## Fe2CoNi (Pmmm)
DFT (PBEsol) results
remark: doubtful: it includes the strain energy of another functional's geometry
enthalpy of formation: 0.02 eV per atom

## NiZn, (110) film, about 8 Å thick, with Fe for the outermost Zn
DFT (PBE) results
net spin moment: 0.97 μB per atom

## MnFeB8 (110) (P2/m, no. 10), film thickness 7.5 Å
DFT (PBE) results
electron work function: 4.95 eV

## WTaS3Se (Pm)
r2SCAN meta-GGA results
electronic DOS in a window of about ±0.4 eV centered on the Fermi energy: 0.390 states/eV per atom

## Pd, (10-10) film, about 9 Å thick, with Cu for the outermost Pd
DFT (PBEsol) results
electron work function: 4.89 eV

## InSb (indium antimonide), (110) thin film, thickness ≈ 9 Å, As substituted for the outermost Sb
HSE06 hybrid DFT results
ionization potential (IP): 5.10 eV

## TiMoN (I-4m2), (100) surface, 4.2 Å film
r2SCAN meta-GGA results
electronic DOS in a window of about ±0.2 eV centered on the Fermi energy: 0.522 states/eV per atom

## demicheleite-(I) (BiSI) (Pnma), neutral I vacancy, 24-atom cell
r2SCAN meta-GGA results
average displacement of first-nearest-neighbor atoms away from the defect site: -0.095 Å
largest displacement of a host atom: 0.177 Å

## InGaSbP (R3m, no. 160)
DFT (PBE) results
remark: doubtful: the cell and its end members may not have kept one structure
energy relative to the composition-weighted average of InGaP2 and InGaSb2 in their R3m forms: 127.9 meV atom⁻¹

## Si2GeN4 (P21/m, no. 11), O_N (site 4 of 4), substituted fraction x = 1/16
r2SCAN meta-GGA results
remark: doubtful: it includes the strain energy of another functional's geometry
substitutional energy: -0.47 eV

## ZrSSe (R3m, no. 160), 2D form, layer number N = 1
DFT-LDA results
remark: doubtful: it includes the strain energy of another functional's geometry
enthalpy of formation: -1.31 eV per atom

## CaSi (calcium monosilicide), (001) thin film, slab thickness of about 8 Å
DFT (PBE) results
electronic DOS in a window of about ±0.2 eV centered on the Fermi energy: 0.471 states/eV per atom

## L10 NiFe (110) (P4/mmm, no. 123), film thickness 7.0 Å
PET-OMat-S (machine-learned potential) results
E_surf: 2.49 J/m^2

## PdTaNbS6 (Cm, no. 8), neutral V_S (site 2 of 6), 27-atom cell, chemical potentials of the pure elements
PBE+D3(BJ) results
energy of formation: 2.75 eV

## chalcopyrite silver gallium selenide
DFT (PBE) results
calculated widest DOS gap near the Fermi level EF: 0.219 eV
calculated energy gap between occupied and unoccupied states: 0.219 eV
experimental value: band gap = 1.8 eV

## PtPdSi2 (100) (Pmn21, no. 31), film thickness 5.3 Å
DFT (PBEsol) results
electron work function: 4.75 eV

## SbAsO4 (P21/m, no. 11)
HSE06@PBE results
calculated lowest direct band-gap energy E_dir: 4.803 eV

## NbSeTe (P-3m1), sheet, 2 layers
PBE+rVV10L results
electronic DOS in a window of about ±0.2 eV centered on the Fermi energy: 0.992 states/eV per atom

## Zr3SeS5, sheet
DFT (PBEsol) results
mean NN distance: 2.560 Å
separation of the outermost nuclei along the surface normal: 3.069 Å
a: 6.313 Å
average distance from Zr to its 6 nearest neighbors: 2.568 Å

## Hg2SeTe (Pmc21), (010) surface, 7.7 Å film
PBE+D4 results
calculated bandgap energy: 0.44 eV

## ordered ZnSe0.25S0.75 (P-43m, no. 215)
DFT (PBE) results
D_calc: 4.317 g/cm³
mean NN distance: 2.380 Å
a: 5.518 Å
average distance from S to its 4 nearest neighbors: 2.370 Å
average distance from Se to its 4 nearest neighbors: 2.450 Å

## ordered Ga0.5Al0.5N (Cm, no. 8), neutral V_N (site 5 of 6), periodic cell with 36 atoms
DFT (PBE) results
average displacement of first-nearest-neighbor atoms away from the defect site: -0.043 Å
largest displacement of a host atom: 0.141 Å

## CoCu2 (100) (C2/m, no. 12), film thickness 6.1 Å
DFT (PBE) results
electron work function: 4.89 eV

## ordered Sn0.5Ge0.25Si0.25 (R3m, no. 160), neutral Sn_Ge, 28-atom cell, chemical potentials of the pure elements
r2SCAN meta-GGA results
remark: doubtful: it includes the strain energy of another functional's geometry
energy of formation: 0.04 eV

## ordered Cd0.5Hg0.5Te (P-4m2, no. 115), Se_Te, substituted fraction x = 1/16
rev-vdW-DF2 results
substitutional energy: -0.20 eV

## beta-Ga2O3 (C2/m), (100) surface, 17.7 Å film
PBE+D3(BJ) results
remark: doubtful: it includes the strain energy of another functional's geometry
E_surf: 0.77 J/m^2

## TiNbGe2 (Cmmm, no. 65)
DFT (PBEsol) results
electronic DOS in a window of about ±0.2 eV centered on the Fermi energy: 0.536 states/eV per atom
average electron speed at the Fermi level: 4.190 10⁵ m/s
G_VRH: 62.85 GPa
VRH Young's modulus: 164.9 GPa
ν (Hill average): 0.312
polycrystalline longitudinal sound velocity: 5.567 km s⁻¹

## ordered In0.5Ga0.5Se (Pm, no. 6)
PET-OMat-S+D3(BJ) (machine-learned potential) results
mean atomic volume: 26.8 Å³ per atom

## SnGeSi14 (P-42m), Ga substituting for Si (site 5 of 5), 1 in 28
PW91 results
remark: doubtful: it includes the strain energy of another functional's geometry
substitutional energy: 0.36 eV

## B2 cesium chloride (110), film thickness 8.4 Å
r2SCAN meta-GGA results
ionization potential (IP): 5.65 eV
experimental value: CsCl (Pm-3m): ionisation energy = 7.71 eV (photoelectric threshold)

## CrPSe4 (C2/m)
DFT-LDA results
net spin moment: 0.49 μB per atom

## ordered Ge0.4Si0.6 (R3m, no. 160), Al_Si (site 5 of 6), substituted fraction x = 1/24
DFT-LDA results
remark: doubtful: it includes the strain energy of another functional's geometry
substitutional energy: 0.43 eV